Simulation summary

[CCSD(T)//ωB97X-D3(BJ)] gas-phase ion-pair formation e⁻ + GeCl3(NHMe) → GeCl3⁻ + NHMe⁺ (rearranged) + e⁻ (remark: not checked against measurements): thermodynamic threshold (T = 0 K) = 5.56 eV
[DD-PBE0 on HSE06 geometries] zinc-blende SiGe, Mn atom occupying a Si lattice site, an ordered alloy, charge -1, spin 2, about Cs symmetry, nucleus: Si with 4 Ge at 2.36 to 2.41 Å, 3.99 Å from the atom with the most spin, mean of 2 alike (remark: may be spin-contaminated): site spin magnetisation (Voronoi-cell integration) = 0.018 electrons